Computed values

Within r²SCAN, a Zn atom (bonded to 4 O; to 5 O without the defect; 3.26 Å from the defect) at interstitial H (charge -1; as H on metal; nearest metals Zn at 1.7 Å, Ga at 1.8 Å, Ga at 3.0 Å, Zn at 3.3 Å and Ga at 3.3 Å) in amorphous InGaZnO4 quenched at 3 K/ps (remark: such values missed their lab check; a learned potential made the glass; usually not the lowest form at this charge; includes a lasting rearrangement of the glass) is found to have a quadrupole coupling C_Q of ⁶⁷Zn of 21.3 MHz and a field-gradient asymmetry η of 0.78.